Computed values

## CdMgSe2 (P3m1)
PBE results
calculated minimum direct band gap: 1.394 eV

## Ru2GeSi (No. 4), ε_biax = +1% in the (001) plane
PBEsol results
maximum first-shell Ge–neighbour separation r_max: 2.993 angstrom
lattice strain perpendicular to the (001) planes: -1.096 %

## CdZn3O4 (No. 156), [0001] axis strained uniaxially by +4.5%
PET-OMAD-S+D3(BJ) (machine-learned potential) results
atomic volume: 12.7 Å³ per atom

## Ni2GaAl3 (No. 47), at a pressure of 3 GPa
PBE results
atomic volume: 15.0 Å³ per atom

## SnGe3 (No. 164), ε_biax = +1.5% in the (0001) plane
PBEsol results
E_strained − E_unstrained: 4.944 meV atom⁻¹
average of the two in-plane principal stresses (tension taken as positive): 1.922 GPa

## Nb3GeS4O (No. 187)
LAK results
electronic DOS in a window of about ±0.2 eV centered on the Fermi energy: 0.321 states/eV per atom

## Co3Au3Sn2 (No. 160), at a pressure of 6 GPa
LDA results
atomic volume: 15.6 Å³ per atom

## Si5Ge3Sn2 (R3m), -0.75% biaxial strain in the (0001) plane
GFN1-xTB (tight binding) results
E_strained − E_unstrained: 1.233 meV atom⁻¹
average of the two in-plane principal stresses (tension taken as positive): -0.943 GPa